Calculated properties

## C₃₀H₃₀Fe₂N₆O₁₁ (C2)
r2SCAN+rVV10 results
Vzz at the Fe nucleus: -8.10 ×10²¹ V/m²
Fe quadrupolar asymmetry parameter ηQ: 0.49

## RaMgS₂ (Pmmn)
r2SCAN+rVV10 shifted to the HSE06 gap results
refractive index in the long-wavelength limit: 2.14
high-frequency relative permittivity: 4.58
optical constant n at 589 nm: 2.22
long-wavelength birefringence: 0.027
double refraction for 589 nm light: 0.034
Abbe number Vd: 21

## CaBi₂S₄ (Pnma)
HSE06 results
theoretical electronic band gap: 2.1 eV

## ScHfFeNi (P4mm)
r2SCAN results
maximum sphere-projected spin moment: 1.16 Bohr magnetons

## C₁₇H₂₂O₅S (P1)
r2SCAN+rVV10 results
E(VB) − E(VB−1): 0.18 eV

## LaAg₂ (Imma)
r2SCAN results
ρλ along the worst axis: 19.0 ×10⁻¹⁶ Ω m²

## LiRaPO₄ (P31c)
r2SCAN + spin-orbit coupling results
electronic band gap at the r2SCAN+SOC level: 4.92 eV

## Ti₂NbNi₂ (P4/mbm)
r2SCAN results
magnetization: 0.13 T
spin polarization at the Fermi level: 14 %

## TaVNiPt (Pmmm)
r2SCAN results
imaginary part of the interband dielectric function at 0.5 eV: 44
imaginary part of the interband dielectric function at 0.75 eV: 45
imaginary part of the interband dielectric function at 1 eV: 42
imaginary part of the interband dielectric function at 1.25 eV: 45
imaginary part of the interband dielectric function at 1.5 eV: 35
imaginary part of the interband dielectric function at 2 eV: 28

## Ba2Ca2Sb2F (I4/mmm)
r2SCAN+rVV10 results
Vzz at the Ba nucleus: 7.35 ×10²¹ V/m²
Ba quadrupolar asymmetry parameter ηQ: 0.00
Ba quadrupolar coupling magnitude: 42.0 MHz
highest Ba NQR frequency: 21.0 MHz
Vzz at the Ca nucleus: 2.36 ×10²¹ V/m²
Ca quadrupolar asymmetry parameter ηQ: 0.07

## KBa2WO6 (P21/c)
r2SCAN results
DOS at the Fermi level (SOC included): 0.18 per eV per atom

## CsRbPb₂F₆ (Amm2)
r2SCAN shifted to the HSE06 gap results
direct optical absorption onset E_onset at 1 μm⁻¹: 4.97 eV
theoretical onset energy in excess of the band gap Eg: 0.36 eV
direct optical absorption onset E_onset at 10 μm⁻¹: 5.40 eV
absorption coefficient at 589 nm from direct transitions: 0.00 per μm
maximum theoretical PV efficiency for a 0.5-micrometer-thick absorber (direct absorption only): 0.0 %

## Sr₂PdAuP₂ (P6̄m2)
r2SCAN results
wavelength of the reflectance dip: 690 nm
reflectance at the dip minimum: 22 %

## Sr₂InTeSe₅ (Cmc2₁)
r2SCAN+rVV10 results
ΔHf: -1.2 eV atom⁻¹

## Tl₂BiInCl₆ (R3)
r2SCAN results
Eg (r2SCAN, no SOC): 2.35 eV

## Ba₂MgGa₂As₄ (C2/m)
r2SCAN+rVV10 shifted to the HSE06 gap results
theoretical onset energy in excess of the band gap Eg: 0.56 eV
direct optical absorption onset E_onset at 10 μm⁻¹: 1.98 eV
absorption coefficient at 589 nm from direct transitions: 14 per μm
maximum theoretical PV efficiency for a 0.5-micrometer-thick absorber (direct absorption only): 8.4 %

## Pb₃MnBr₈ (C222)
HSE06 results
magnitude of the largest Mn magnetic moment within atomic spheres: 4.57 Bohr magnetons

## SrSc2Te4 (Cmcm)
r2SCAN+rVV10 results
cell volume per atom: 31 Å³/atom

## ZrSnSeS₃ (Pmn2₁)
r2SCAN+rVV10 results
per-atom electron population of the occupied S(3p) states: 4.6
centre of gravity of the occupied S 3p states with respect to the top of the valence band: -2.20 eV

## SnVCl₆ (P3̄1c)
r2SCAN+U+rVV10 results
conduction-band effective mass: 1.10 m_0

## SrY₄Al₅ (P4/mmm)
r2SCAN results
real part ε1 of the complex permittivity for 633 nm light: -2.8
absorptive part ε2 of the complex permittivity for 633 nm light: 27

## IrGe (P6₃/mmc)
r2SCAN results
CIELAB lightness L*: 82
a* value: -1
CIELAB b*: 11
chroma (C*ab): 11

## Co2MnS4 (Fd-3m)
r2SCAN results
elastic modulus c11: 159 GPa
elastic modulus c12: 76.0 GPa
elastic modulus c44: 57.4 GPa

## erbium vanadate (ErVO₄) (I4₁/a)
r2SCAN shifted to the HSE06 gap results
remark: 4f levels left out
direct optical absorption onset E_onset at 1 μm⁻¹: 4.44 eV
theoretical onset energy in excess of the band gap Eg: 0.17 eV
direct optical absorption onset E_onset at 10 μm⁻¹: 4.75 eV
absorption coefficient at 589 nm from direct transitions: 0.00 per μm
maximum theoretical PV efficiency for a 0.5-micrometer-thick absorber (direct absorption only): 0.0 %